Formula, Space group, System, Functional, Remark, Result
MoW2Se6, #187, "(0001) biaxial strain, ε = -1.5%", PET-MAD-S 1.6+D3(BJ) (machine-learned potential), -, E_strain 6.287 meV atom⁻¹; ⟨σ_∥⟩ (tension positive) -3.234 GPa
8H-SiC, P63mc, -1.6% biaxial strain in the (11-20) plane, EDIP (force field), -, E_strain 8.190 meV atom⁻¹; ⟨σ_∥⟩ (tension positive) -7.975 GPa
Hg3CdS2Te2, #160, -1% strain applied along the [1-100] axis, Stillinger-Weber (force field), -, E_strain 0.431 meV atom⁻¹; uniaxial tensile stress (negative in compression) -0.470 GPa
bismuth oxyfluoride, #166, "+3% shear, axes [1-100] and [0001]", r2SCAN+D3(BJ), -, E_strain 1.475 meV atom⁻¹; τ 1.046 GPa
PbSn4S5, R-3m, "+2.4% uniaxial strain along [0001], other dimensions held", PBEsol, -, E_strain 3.586 meV atom⁻¹; uniaxial tensile stress (negative in compression) 2.047 GPa
Bi4Cu2Mg2Ba3, #164, "(0001) biaxial strain, ε = +2%", PBEsol, -, E_strain 6.424 meV atom⁻¹; ⟨σ_∥⟩ (tension positive) 1.662 GPa
MoV2TaO6, #146, "(0001) in-plane biaxial strain of +1.6%, no out-of-plane cell relaxation", PET-OMat-S (machine-learned potential), doubtful: it relaxed to a cell whose proportions differ from the given one's by over 8%, E_strain 6.487 meV atom⁻¹; ⟨σ_∥⟩ (tension positive) 5.315 GPa
Al5InP3Sb3, #156, "(0001) biaxial strain, ε = -1.6%", PET-OMat-S (machine-learned potential), -, E_strain 4.742 meV atom⁻¹; ⟨σ_∥⟩ (tension positive) -1.800 GPa
PtNi4Al5, P4/m, "-3% biaxial strain in the (001) plane, other dimensions held", EAM (force field), doubtful: it relaxed to a cell whose proportions differ from the given one's by over 8%, E_strain 13.69 meV atom⁻¹; ⟨σ_∥⟩ (tension positive) -5.969 GPa
rock-salt YN, Fm-3m, -0.5% biaxial strain in the (111) plane, WC, -, E_strain 0.908 meV atom⁻¹; ⟨σ_∥⟩ (tension positive) -1.955 GPa
Al3InP4, #38, "(100) in-plane biaxial strain of +2%, no out-of-plane cell relaxation", PBEsol, -, E_strain 9.967 meV atom⁻¹; ⟨σ_∥⟩ (tension positive) 3.584 GPa
ZnSnCl6, R-3, "+3% biaxial strain in the (0001) plane, other dimensions held", PBEsol, -, E_strain 5.359 meV atom⁻¹; ⟨σ_∥⟩ (tension positive) 1.349 GPa